Calculated properties

1. a C vacancy with added 4 H near the interface of nitrided SiO2 on the polar faces of 4H-SiC, 3.8 Å into the 4H-SiC from interface 1, the Si face, (0001), of 4H-SiC against nitrided SiO2: r²SCAN (remark: one site in one model; the same calculation in HSE06 missed its lab check) E(+2/0) − E_V in terms of the 4H-SiC valence band edge 0.25 eV
2. α-GaN, V_Ga–Al_Ga, charge -2, C1 symmetry, local vibrational mode: the highest of 5 found about its light atoms, mainly a stretch of N-Al: r²SCAN harmonic vibrational frequency 845 1/cm, harmonic LVM frequency for ¹⁵N instead of ¹⁴N at one nitrogen located 1.80 Å from the defect aluminum 824 1/cm
3. transition state for diffusion of F into the Si-terminated hexagonal MoSi2(10-11) surface, adsorbed F at 9.8 nm⁻² (7/cell), least-bound atom only, rest left on the surface, connecting its best site in the top 2.15 Å with its best site 2.15–4.3 Å into the slab: rev-vdW-DF2 greatest distance moved by a host atom under the combined influence of the cell's F atoms 1.54 angstrom, substrate deformation energy per supercell caused by all its F atoms 5.40 eV
4. reaction MoOCl4(g) + 3 HCOOH(g) → Mo(s) + 3 CO2(g) + 4 HCl(g) + H2O(g): RPBE//rev-vdW-DF2 (remark: this method missed its lab check, putting depositions too far uphill) electronic energy change of the reaction, ΔE 0.33 eV, Gibbs free energy change at 200 °C for gaseous reactants and products each at 1 bar -2.46 eV, Gibbs free energy change at 300 °C for gaseous reactants and products each at 1 bar -2.96 eV, Gibbs free energy change at 400 °C for gaseous reactants and products each at 1 bar -3.46 eV
5. sodium and gallium co-doped ZnO, hexagonal BN-like polymorph with planarity enforced, 16.7% and 16.7% of cation sites respectively, stress-free, Zn₃₂Na₈Ga₈O₄₈ SQS supercell, one configuration: r²SCAN+rVV10 average effective coordination number of O 4.2, mean bond length around O 2.018 angstrom
6. α-Al₂O₃ with a hydroxylated (1-102) facet carrying terminal OH at 4.1 nm⁻² and bridged OH at 4.1 nm⁻², C atom (bonded to O and 2 C; one of 2 alike) of intact adsorbed acetylacetone (enol), coverage = 0.82/nm2: r²SCAN ΔSCF on r²SCAN+rVV10 geometries (remark: not checked against measurements; at best metastable, as a reacted form is lower) initial-state part of the C 1s shift (relative to C bonded to O and 2 C in gaseous Hacac, C-O 1.25 Å, C-C 1.43 to 1.50 Å) 0.84 eV
7. AsGa (F-43m), substitutional Fe on the Ga site at the As core of the vacancy Frank partial, Burgers vector b = 1/3⟨111⟩, dislocation line ∥ ⟨110⟩, stacking fault plane (111), most stable core found, defect spacing along the line 16.0 Å: r²SCAN (remark: not checked against measurements; includes the potential of a charged line, which depends on the cell) +1/0 charge-state transition energy at the dislocation core, referenced to the bulk valence band edge 0.26 eV, 0/-1 charge-state transition energy at the dislocation core, referenced to the bulk valence band edge 0.54 eV
8. interstitial K near the interface of HfO2/SiO2 on Si(001) (model 2), 3.2 Å into the amorphous SiO2 from interface 4, the lower (001) face of Si against SiO2, bonded to 5 O at charge +1: HISS (remark: one site in one model; shallow levels aren't counted) Fermi-level-independent charge state within the band gap of Si 1 e
9. polar orthorhombic (Pca21) HfO2 with Pr on 6.25% of the cation sites and compensating vacancies on 1.56% of the O sites, stress-free, one quasi-random Hf30Pr2O63 cell, uniform polarization reversal with the polar and spacer layers swapping roles: r²SCAN+rVV10 mean displacement of the anion sublattice relative to the cation sublattice 0.529 angstrom, mean effective charge of an anion over its switching displacement -1.94 e
10. α-cristobalite SiO₂(101) at a hydroxyl coverage of 4.9 nm⁻² (one OH per silanol Si), reaction Ge-O-H* + TiCl4 → Ge-O-TiCl3* + HCl (next cycle's ligand exchange; following O-H* + GeCl4 → O-GeCl3* + HCl and then O-GeCl3* + H2O → O-GeCl2(OH)* + HCl and then O-GeCl2(OH)* + H2O → O-GeCl(OH)2* + HCl and then O-GeCl(OH)2* + H2O → O-Ge(OH)3* + HCl; the grafted Ge is bonded to one O of the surface), simulation cell of area 1.63 nm²: rev-vdW-DF2//r²SCAN+rVV10 (remark: not checked against measurements) adsorption energy E_ads of the reactant (negative = exothermic) -0.66 eV, net energy change from isolated reactants to isolated products -0.19 eV, reaction energy from isolated reactants to adsorbed products (before desorption) -0.69 eV, energy change on desorption of the product molecule (adsorbed → gas) 0.51 eV
11. clean MgO(100), ligand transfer O* + BBr3 → O-BBr2* + Br*, which hands Br to a top Mg atom (originally bonded to 5 O), cell area 1.41 nm²: HSE06-D3(BJ)//r²SCAN+rVV10 (remark: not checked against measurements; the ligand ends on another atom; the saddle may be that of another motion) intrinsic activation energy (relative to the adsorbed reactant) 0.79 eV, TS energy relative to separated reactants -2.01 eV, E_a,rev 0.08 eV
12. Zn on Hf's site near the interface of amorphous HfO2 on amorphous InGa3Zn2O8, 1.7 Å into the amorphous HfO2 from interface 1, at a site bonded to 6 O, Fermi level at the VBM of amorphous InGa3Zn2O8, against hcp Zn and hcp Hf: HSE (remark: one site in one model; not converged with the cell's size; a hybrid's energy for a metal is a doubtful reference; not checked against measurements) defect formation energy in charge state -1 11.08 eV, defect formation energy in charge state -2 12.73 eV